A Zn atom (bonded to 4 O; 2.74 Å from the defect) at interstitial H (charge +1; as a hydroxyl; nearest metals In at 2.4 Å, Zn at 2.4 Å, In at 2.7 Å, Zn at 2.7 Å and In at 2.7 Å) in amorphous oxide of In and Zn in the atomic ratio 1:1 was studied in LAK on r2SCAN geometries (remark: such values missed their lab check; a learned potential made the glass), where its ⁶⁷Zn quadrupolar coupling constant C_Q equals -19.7 MHz. A Zn atom (bonded to 4 O; 3.96 Å from the defect) at an O vacancy with one H 2.5 Å away (charge -1; as H on metal; the missing O was bonded to 2 In, 1 Ga and 1 Zn; the metals nearest to the vacant site are In at 1.8 Å, In at 1.9 Å, In at 2.7 Å, In at 3.3 Å and Ga at 3.6 Å) in amorphous In-Ga-Zn-O (In:Ga:Zn = 5:1:3) was studied in DFT (r2SCAN) (remark: such values missed their lab check; a learned potential made the glass; it may ionize in a larger cell; metals trap two of the electrons, and in HSE06 such forms are almost never as stable as charge +1), where its ⁶⁷Zn quadrupolar coupling constant C_Q equals 13.1 MHz and its asymmetry parameter of the nuclear quadrupole interaction equals 0.73. A Zn atom (neighbours O at 1.89, 1.95, 2.03 and 2.08 Å; nearest metal Ga at 2.99 Å; 3.84 Å from the defect) at interstitial H (charge +1; as a hydroxyl; nearest metals Ga at 2.3 Å, Zn at 2.3 Å, Ga at 2.7 Å, Ga at 3.0 Å and Ga at 3.6 Å) in amorphous oxide of Ga and Zn in the atomic ratio 5:1 was studied in HSE06 on r2SCAN geometries (remark: such values missed their lab check; a learned potential made the glass; the sign means little, as η is near 1), where its ⁶⁷Zn quadrupolar coupling constant C_Q equals 18.8 MHz and its asymmetry parameter of the nuclear quadrupole interaction equals 0.92. A Zn atom (neighbours O at 1.92, 1.94, 1.98 and 2.00 Å; nearest metal Zn at 2.88 Å; 2.71 Å from the defect) at interstitial H (charge +1; as a hydroxyl; nearest metals Zn at 2.3 Å, Zn at 2.5 Å, Zn at 2.5 Å, In at 2.6 Å and Zn at 2.7 Å) in amorphous oxide of In and Zn in the atomic ratio 1:2 was studied in HSE06 on r2SCAN geometries (remark: such values missed their lab check; a learned potential made the glass), where its ⁶⁷Zn quadrupolar coupling constant C_Q equals 21.6 MHz and its asymmetry parameter of the nuclear quadrupole interaction equals 0.78. A Zn atom (bonded to 4 O; 3.98 Å from the defect) at interstitial H (charge -1; as H on metal; nearest metals Zn at 1.7 Å, Zn at 1.7 Å, Zn at 2.8 Å, Zn at 3.1 Å and Ga at 3.2 Å) in amorphous oxide of Ga and Zn in the atomic ratio 1:1 was studied in HSE06 on r2SCAN geometries (remark: such values missed their lab check; a learned potential made the glass; usually not the lowest form at this charge; the sign means little, as η is near 1), where its ⁶⁷Zn quadrupolar coupling constant C_Q equals 18.2 MHz. A Zn atom (bonded to 4 O at 1.90 to 2.20 Å) in amorphous In-Ga-Zn-O (In:Ga:Zn = 1:1:2) (pristine structure from quench run 8) was studied in DFT (r2SCAN) (remark: such values missed their lab check; a learned potential made the glass; the sign means little, as η is near 1), where its ⁶⁷Zn quadrupolar coupling constant C_Q equals 28.4 MHz and its asymmetry parameter of the nuclear quadrupole interaction equals 0.94. A Zn atom (bonded to 4 O; 3.74 Å from the defect) at an O vacancy (charge 0; the missing O was bonded to 4 Zn; nearest metals Zn at 1.6 Å, Zn at 1.7 Å, Zn at 1.8 Å, Zn at 1.8 Å and Ga at 3.5 Å) in amorphous In-Ga-Zn-O (In:Ga:Zn = 1:1:4) was studied in HSE06 on r2SCAN geometries (remark: such values missed their lab check; a learned potential made the glass), where its ⁶⁷Zn quadrupolar coupling constant C_Q equals -16.9 MHz. Within HSE06 on r2SCAN geometries, a Zn atom (bonded to 4 O; 2.63 Å from the defect) at interstitial H (charge +1; as a hydroxyl; nearest metals Ga at 2.5 Å, Zn at 2.6 Å, Ga at 3.2 Å, Zn at 3.3 Å and Ga at 3.3 Å) in amorphous oxide of Ga and Zn in the atomic ratio 2:1 (remark: such values missed their lab check; a learned potential made the glass; includes a lasting rearrangement of the glass) is found to have a ⁶⁷Zn quadrupolar coupling constant C_Q of 33.9 MHz. A Zn atom (bonded to 4 O; 3.97 Å from the defect) at an O vacancy holding one H (charge +1; as H on metal; the missing O was bonded to 4 Zn; nearest metals Zn at 1.9 Å, Zn at 1.9 Å, Zn at 2.1 Å, Zn at 2.6 Å and Zn at 3.2 Å) in amorphous In-Zn oxide (In:Zn = 1:5) was studied in LAK on r2SCAN geometries (remark: such values missed their lab check; a learned potential made the glass), where its ⁶⁷Zn quadrupolar coupling constant C_Q equals 20.9 MHz. A Zn atom (bonded to 4 O; 2.89 Å from the defect) at interstitial H (charge +1; as a hydroxyl; nearest metals Zn at 2.5 Å, Ga at 2.5 Å, Zn at 2.6 Å, Zn at 2.9 Å and Zn at 3.1 Å) in amorphous oxide of Ga and Zn in the atomic ratio 1:2 was studied in HSE06 on r2SCAN geometries (remark: such values missed their lab check; a learned potential made the glass; the sign means little, as η is near 1), where its ⁶⁷Zn quadrupolar coupling constant C_Q equals -23.6 MHz. Within DFT (r2SCAN), a Zn atom (bonded to 4 O; 2.65 Å from the defect) at an O vacancy (charge 0; the missing O was bonded to 2 In and 2 Zn; nearest metals In at 1.6 Å, Zn at 1.9 Å, In at 2.2 Å, Zn at 2.7 Å and In at 3.8 Å) in amorphous In-Zn oxide (In:Zn = 5:1) (remark: such values missed their lab check; a learned potential made the glass; it may ionize in a larger cell) is found to have a ⁶⁷Zn quadrupolar coupling constant C_Q of 36.6 MHz and an asymmetry parameter of the nuclear quadrupole interaction of 0.84. Within HSE06 on r2SCAN geometries, a Zn atom (bonded to 4 O; 3.87 Å from the defect) at an O vacancy (charge 0; the missing O was bonded to 1 In and 3 Zn; nearest metals In at 1.8 Å, Zn at 1.9 Å, Zn at 2.1 Å, Zn at 2.7 Å and Zn at 3.7 Å) in amorphous In-Ga-Zn-O (In:Ga:Zn = 5:1:6) (remark: such values missed their lab check; a learned potential made the glass) is found to have a ⁶⁷Zn quadrupolar coupling constant C_Q of 20.0 MHz. Within DFT (r2SCAN), a Zn atom (bonded to 4 O; 3.39 Å from the defect) at interstitial H (charge -1; as H on metal; nearest metals Ga at 1.5 Å, Ga at 2.7 Å, Ga at 2.8 Å, Ga at 3.2 Å and Zn at 3.3 Å) in InGaZnO4 in a low-density amorphous state at 5.53 g/cm³ (remark: such values missed their lab check; a learned potential made the glass; usually not the lowest form at this charge; includes a lasting rearrangement of the glass) is found to have a ⁶⁷Zn quadrupolar coupling constant C_Q of -23.7 MHz and an asymmetry parameter of the nuclear quadrupole interaction of 0.47. Within LAK on r2SCAN geometries, a Zn atom (bonded to 4 O; 2.81 Å from the defect) at an O vacancy holding two H (charge 0; as two H on metals; the missing O was bonded to 1 Ga and 3 Zn; nearest metals Ga at 1.6 Å, Zn at 2.1 Å, Zn at 2.2 Å, Zn at 2.7 Å and Zn at 3.4 Å) in amorphous In-Ga-Zn oxide (In:Ga:Zn = 1:3:6) (remark: such values missed their lab check; a learned potential made the glass) is found to have a ⁶⁷Zn quadrupolar coupling constant C_Q of 11.0 MHz. Within DFT (r2SCAN), a Zn atom (bonded to 5 O; 3.06 Å from the defect) at interstitial H (charge -1; as a hydroxyl; nearest metals Zn at 2.5 Å, In at 2.5 Å, Zn at 2.5 Å, In at 2.9 Å and Zn at 3.1 Å) in amorphous oxide of In and Zn in the atomic ratio 2:1 (remark: such values missed their lab check; a learned potential made the glass; it may ionize in a larger cell; metals trap two of the electrons, and in HSE06 such forms are almost never as stable as charge +1) is found to have a ⁶⁷Zn quadrupolar coupling constant C_Q of -17.0 MHz and an asymmetry parameter of the nuclear quadrupole interaction of 0.76. Within DFT (r2SCAN), a Zn atom (bonded to 4 O at 1.90 to 2.09 Å) in amorphous In-Ga-Zn-O (In:Ga:Zn = 2:1:3) (pristine structure from quench run 5) (remark: such values missed their lab check; a learned potential made the glass) is found to have a ⁶⁷Zn quadrupolar coupling constant C_Q of 25.1 MHz and an asymmetry parameter of the nuclear quadrupole interaction of 0.49. A Zn atom (neighbours O at 1.88, 2.00 and 2.06 Å; H at 1.62 Å; nearest metal In at 3.02 Å; 1.62 Å from the defect) at an O vacancy holding one H (charge -1; as H on metal; the missing O was bonded to 3 In and 1 Zn; nearest metals In at 1.9 Å, Zn at 2.2 Å, In at 2.3 Å, In at 2.5 Å and Ga at 3.2 Å) in amorphous In-Ga-Zn-O (In:Ga:Zn = 4:1:1) was studied in HSE06 on r2SCAN geometries (remark: such values missed their lab check; a learned potential made the glass; it may ionize in a larger cell; metals trap two of the electrons, and in HSE06 such forms are almost never as stable as charge +1), where its ⁶⁷Zn quadrupolar coupling constant C_Q equals -21.8 MHz and its asymmetry parameter of the nuclear quadrupole interaction equals 0.81. Within DFT (r2SCAN), a Zn atom (with a share of the trapped electrons; neighbours O at 1.93 and 1.96 Å; H at 2.05 Å; nearest metal Zn at 2.35 Å; 1.82 Å from the defect) at an O vacancy with one H 2.6 Å away (charge -1; as H on metal; the missing O was bonded to 1 Ga and 2 Zn; the metals nearest to the vacant site are Zn at 1.4 Å, Zn at 1.5 Å, Zn at 1.8 Å, Ga at 2.5 Å and Zn at 2.9 Å) in amorphous oxide of Ga and Zn in the atomic ratio 1:5 (remark: such values missed their lab check; a learned potential made the glass; it may ionize in a larger cell; metals trap two of the electrons, and in HSE06 such forms are almost never as stable as charge +1) is found to have a ⁶⁷Zn quadrupolar coupling constant C_Q of 29.7 MHz and an asymmetry parameter of the nuclear quadrupole interaction of 0.42. A Zn atom (bonded to 4 O at 1.98 to 2.11 Å) in amorphous In-Ga-Zn-O (In:Ga:Zn = 2:1:2) (pristine structure from quench run 6) was studied in DFT (r2SCAN) (remark: such values missed their lab check; a learned potential made the glass), where its ⁶⁷Zn quadrupolar coupling constant C_Q equals 26.1 MHz and its asymmetry parameter of the nuclear quadrupole interaction equals 0.11. Within LAK on r2SCAN geometries, a Zn atom (bonded to 4 O; 3.46 Å from the defect) at an O vacancy holding one H (charge -1; as H on metal; the missing O was bonded to 3 In and 1 Zn; nearest metals In at 1.6 Å, In at 2.0 Å, Zn at 2.3 Å, In at 2.7 Å and In at 3.6 Å) in amorphous In-Zn oxide (In:Zn = 1:3) (remark: such values missed their lab check; a learned potential made the glass; it may ionize in a larger cell; metals trap two of the electrons, and in HSE06 such forms are almost never as stable as charge +1) is found to have a ⁶⁷Zn quadrupolar coupling constant C_Q of 25.9 MHz.